With rev-vdW-DF2, we obtain for a Se substitutional on Ge in GeSb<sub>2</sub>Te<sub>4</sub> (R3m, rhombohedral) (1 in 4) (remark: doubtful: it includes the strain energy of another functional's geometry) a substitution energy E<sub>sub</sub> of 0.9 eV.
Calculations on an Ir substitutional on vanadium in V<sub>2</sub>CaO<sub>5</sub> (Pmmn, orthorhombic) (1 in 8) with PBEsol yield a substitution energy E<sub>sub</sub> of 6.6 eV.
With r²SCAN, we obtain for Rh substituting for Si in Lu2Si2O7 (C2/m) (1 in 6) a substitution energy E<sub>sub</sub> of 9.4 eV.
Calculations on an In substitutional on Zn (next to 2 S and 2 Se) in Zn<sub>3</sub>Cd<sub>2</sub>S<sub>2</sub>Se<sub>3</sub> (Imm2, orthorhombic) (1 in 9) with BLYP (remark: doubtful: it includes the strain energy of another functional's geometry) yield a substitution energy E<sub>sub</sub> of 1.2 eV.
Calculations on Zr substituting for Ti in Ti3Ir2Sn3 (P-62m) (1 in 9) with SCAN+rVV10 (remark: doubtful: it includes the strain energy of another functional's geometry) yield a substitution energy E<sub>sub</sub> of -0.1 eV.
Calculations on Al substituting for Ga in Ta2Fe3Ga (P63/mmc) (1 in 6) with HSE06 (remark: doubtful: it includes the strain energy of another functional's geometry) yield a substitution energy E<sub>sub</sub> of -0.1 eV.
Calculations on Ge substituting for P (site 1 of 2) in In2Al2NP3 (Pmm2) (1 in 12) with AM05 (remark: doubtful: it includes the strain energy of another functional's geometry) yield a substitution energy E<sub>sub</sub> of 1.8 eV.
Calculations on Cl substituting for Se (site 2 of 2) in Pt3Se4 (R-3m) (1 in 16) with HSE06 (remark: doubtful: it includes the strain energy of another functional's geometry) yield a substitution energy E<sub>sub</sub> of 0.2 eV.
Calculations on a Ti substitutional on Hf in In<sub>2</sub>Pt<sub>4</sub>HfSc (P-6m2, hexagonal) (1 in 4) with r²SCAN-L (remark: doubtful: it includes the strain energy of another functional's geometry) yield a substitution energy E<sub>sub</sub> of 0.9 eV.
With PET-OMat-S (machine-learned potential), we obtain for a Si substitutional on P (site 3 of 3) in B<sub>5</sub>P<sub>3</sub>AsSb (R3m, rhombohedral) (1 in 12) a substitution energy E<sub>sub</sub> of 1.0 eV.
Calculations on an Ag substitutional on Pt in Al<sub>2</sub>NiPt (I-4m2, tetragonal) (1 in 9) with PBEsol (remark: doubtful) yield a substitution energy E<sub>sub</sub> of 1.9 eV.
Calculations on a S substitutional on Te in NiTe (R3m, rhombohedral) (1 in 15) with mBEEF (remark: doubtful: it includes the strain energy of another functional's geometry) yield a substitution energy E<sub>sub</sub> of 0.2 eV.
With LDA, we obtain for a Ga substitutional on Cd in CdAg<sub>2</sub>SiSe<sub>3</sub>Te (Cm, monoclinic) (1 in 4) (remark: doubtful: it includes the strain energy of another functional's geometry) a substitution energy E<sub>sub</sub> of 0.5 eV.
With HSE06, we obtain for Ga substituting for In (6-fold site) in CaMnIn4Se8 (R3m) (1 in 8) (remark: doubtful: it includes the strain energy of another functional's geometry) a substitution energy E<sub>sub</sub> of 0.4 eV.
With LDA, we obtain for a Pb substitutional on Ga in Al<sub>2</sub>GaYN<sub>4</sub> (Pm, monoclinic) (1 in 4) (remark: doubtful: it includes the strain energy of another functional's geometry) a substitution energy E<sub>sub</sub> of 3.9 eV.
With HSE06, we obtain for a Pb substitutional on Sn in SnRh<sub>7</sub> (Fm-3m, cubic) (1 in 4) a substitution energy E<sub>sub</sub> of 1.5 eV.
With MACE-MPA-0 (machine-learned potential), we obtain for a Ga substitutional on Sb in Ni<sub>4</sub>La<sub>2</sub>SbAs<sub>3</sub> (P-4m2, tetragonal) (1 in 4) a substitution energy E<sub>sub</sub> of -0.4 eV.
With r²SCAN, we obtain for a Cd substitutional on Fe in epsilon-FeSi (P2<sub>1</sub>3, cubic) (1 in 32) a substitution energy E<sub>sub</sub> of 3.6 eV.
With PBEsol, we obtain for a Sb substitutional on S (site 6 of 6) in Hg<sub>3</sub>Cd<sub>4</sub>S<sub>6</sub>Se (P1, triclinic) (1 in 12) a substitution energy E<sub>sub</sub> of 1.9 eV.
Calculations on a Mg substitutional in V (Im-3m, cubic) (1 in 32) with PBEsol yield a substitution energy E<sub>sub</sub> of 1.5 eV.
With MS-PBEl, we obtain for Sc substituting for Ti in Ti2GaC MAX phase (P63/mmc) (1 in 16) (remark: doubtful: it includes the strain energy of another functional's geometry) a substitution energy E<sub>sub</sub> of 0.6 eV.
With PBEsol, we obtain for Sr substituting for Rb in Rb2TeO2F4 (I4/m) (1 in 8) a substitution energy E<sub>sub</sub> of -1.5 eV.
Calculations on an In substitutional on Si in SiBiSe<sub>3</sub> (R-3, rhombohedral) (1 in 6) with r²SCAN+rVV10 yield a substitution energy E<sub>sub</sub> of 0.7 eV.
With SCAN+rVV10, we obtain for Mo substituting for Ta in TaSi2 (P3212) (1 in 9) (remark: doubtful: it includes the strain energy of another functional's geometry) a substitution energy E<sub>sub</sub> of 0.1 eV.
With PBEsol+D3(BJ)-ATM, we obtain for O substituting for N in MoN (Pm-3m) (1 in 12) a substitution energy E<sub>sub</sub> of -2.4 eV.
Calculations on an In substitutional on Au in AuMg<sub>3</sub> (P6<sub>3</sub>cm, hexagonal) (1 in 6) with BLYP (remark: doubtful: it includes the strain energy of another functional's geometry) yield a substitution energy E<sub>sub</sub> of 1.8 eV.
Calculations on a Sn substitutional on Al (site 1 of 2) in Al<sub>3</sub>Sc<sub>9</sub>O<sub>2</sub> (P-3m1, trigonal) (1 in 6) with r²SCAN yield a substitution energy E<sub>sub</sub> of -0.5 eV.
Calculations on a Sn substitutional on Ga (5-fold site) in Al<sub>4</sub>Ga<sub>3</sub>ZnLa<sub>2</sub> (P-4m2, tetragonal) (1 in 12) with PBEsol (remark: doubtful) yield a substitution energy E<sub>sub</sub> of 0.7 eV.
With PBEsol, we obtain for Al substituting for Fe in FeCo2Ga (Fm-3m) (1 in 8) a substitution energy E<sub>sub</sub> of -0.8 eV.
Calculations on a Pt substitutional on Rh (next to 6 Lu and 3 Sn) in SnRhLu (P31m, trigonal) (1 in 9) with PBEsol yield a substitution energy E<sub>sub</sub> of -0.8 eV.
With PBEsol, we obtain for a Mg substitutional on Ta in CuAl2-type NiTa<sub>2</sub> (1 in 16) a substitution energy E<sub>sub</sub> of 1.2 eV.
Calculations on Cu substituting for Ta in L12 TaCo3 (Pm-3m) (1 in 8) with r²SCAN yield a substitution energy E<sub>sub</sub> of 1.0 eV.